{"formula": "a-Al2O3/a-InGaZnO4 stack", "case": "Zn atom (bonded to 4 O at 1.95 to 2.17 Å and 1 F at 2.11 Å; bonded to the added F; 4.0 Å into the amorphous InGaZnO4 from the interface) at Sn on Ga's site with added F (charge 0; 2.8 Å into the amorphous InGaZnO4 from the interface) in a stack", "xc": "HSE06 hybrid DFT", "remark": "one small model of the interface; includes a wider rearrangement of the stack", "ground-state intrinsic atomic orbital charge q_IAO of Zn [e]": 1.55}